According to r2SCAN meta-GGA, a neutral As vacancy (site 2 of 3) in In3Al2P2As3 (Cm) (30-atom cell) (remark: doubtful) has a total spin moment m_s of the cell of 0.334 Bohr magnetons and a maximum spin magnetic moment on a single atom of 0.034 Bohr magnetons.